First-principles data

monoclinic zirconium dioxide (P2<sub>1</sub>/c, monoclinic), Cl replacing O paired with F replacing O, charge +1, spin 1/2, on the O site with 3 Zr at a mean 2.09 Å and the O site with 3 Zr at a mean 2.09 Å, about C1 symmetry, nucleus: Zr with 7 O at 2.05 to 2.28 Å, 3.18 Å from the atom with the most spin / HSE (remark: not checked against measurements) / e²qQ/h (⁹¹Zr) -10.1 MHz / asymmetry parameter η 0.10
H-terminated Si<sub>0.5</sub>Ge<sub>0.5</sub>(100)-(2×1) with one H per dimer atom, etch step (*Ge)SiH3 + *Ge-H → *Ge + *Ge + SiH4(g) (SiH4 leaving, with a neighbour's H; once the site has reacted with 2 H2), four-coordinate Si site, Si-H = 1.48/1.48/1.49 Å and Si-Ge = 2.39 Å in the initial state, 2.39 Å bond dissociates, 1.22 nm² periodic cell / r2SCAN+rVV10 (remark: one random arrangement of the alloy) / Δμ<sub>⊥</sub> per cell (initial surface → TS, outward positive) 0.10 e Å / Hirshfeld (stockholder) charge of the reacting silicon atom in the activated complex 0.29 e / Hirshfeld (stockholder) charge of the reacting hydrogen atom in the activated complex -0.08 e
amorphous In-Zn oxide (In:Zn = 2:1), In atom (bonded to 5 O; 3.57 Å from the defect) at an O vacancy (charge 0; the missing O was bonded to 3 In and 1 Zn; nearest metals In at 1.2 Å, In at 2.2 Å, In at 2.4 Å, Zn at 2.6 Å and In at 3.6 Å) / r²SCAN (remark: not checked against measurements; a learned potential made the glass; it may ionize in a larger cell; with the core hole its sign may differ) / initial-state contribution to the In 1s binding energy shift from the average over In atoms in the defect-free film 0.12 eV / initial-state In 1s core-level shift (CLS) from the same atom's binding energy in the pristine structure 0.27 eV
amorphous In-Zn oxide (In:Zn = 1:3), Zn atom (bonded to 4 O; 2.64 Å from the defect) at an O vacancy holding one H (charge -1; as H on metal; the missing O was bonded to 2 In and 1 Zn; nearest metals Zn at 1.9 Å, In at 2.1 Å, In at 2.2 Å, Zn at 2.6 Å and Zn at 2.9 Å) / HSE06 on r2SCAN geometries (remark: such values missed their lab check; a learned potential made the glass; it may ionize in a larger cell; metals trap two of the electrons, and in HSE06 such forms are almost never as stable as charge +1) / zinc-67 quadrupolar coupling C_Q 18.6 MHz
Si(111)(2×2) surface reconstructed with adatoms and rest atoms, no adsorbates, etch step CH2F2(g) → CH2F (on 1 Si) + F (on 1 Si) (CH2F2 breaking its C-F bond), surface unit cell of 1.54 nm² / r2SCAN+rVV10 (remark: not checked against measurements) / adsorption energy before reaction (negative if bound) -0.29 eV / ΔE<sub>rxn</sub> (separated reactants → product) -3.33 eV
V_O + N near the interface of a-SiO<sub>2</sub> on a-InGaZnO<sub>4</sub>, 1.2 Å deep in a-InGaZnO<sub>4</sub>, measured from interface 2 / HISS (remark: one site in one model; the defect moves or rebonds away from this site; includes a wider rearrangement of the stack; an unsure charge correction; the same calculation in HSE06 missed its lab check) / +5/+4 trap level above the valence band edge of amorphous InGaZnO<sub>4</sub> 1.75 eV
bilayer of GaSe-type Ga2SSe (Se-Ga-Ga-S from the bottom) on PtSe2 midway between AbC AbbA and AbC BccB stacking, anion positions in capital letters, lowest plane first, strained to remove the lattice mismatch / rev-vdW-DF2 (remark: not checked against measurements; sensitive to the choice of valence shells) / energy relative to AbC AbbA stacking 17.60 meV per unit cell / interlayer spacing d (between the facing atomic planes) 3.229 Å
O adsorbed on clean Rh(111), coverage 8.0 nm⁻², surface unit cell of 0.75 nm² / RPBE//r2SCAN+rVV10 (remark: r2SCAN+rVV10 missed its lab check on level shifts; r2SCAN+rVV10's magnetism here may be an artefact) / E<sub>vac</sub> − E<sub>F</sub> 5.89 eV / change in work function from the unmodified surface 0.90 eV